DFT results

DLPNO-CCSD(T)/CBS//B3LYP-D4 plus ωB97M-V/SMD solvation gives the silicon nitride wet-etch step in which H2O cleaves the Si-N bond of the model cluster Si(NH2)2(OH)-NHSiH3 in aqueous solution (+3 explicit H2O, pure H2O, associative) (remark: this method missed its lab check) a Gibbs free energy of the fourth intermediate (adduct) relative to the separated reactants at 25 °C of 19.9 kJ/mol, a relative free energy ΔG of the Si–N bond-breaking transition state TS5 at 25 °C (separated reactants taken as zero) of 26.0 kJ/mol and a Gibbs free energy of the product complex relative to the separated reactants at 25 °C of -34.4 kJ/mol.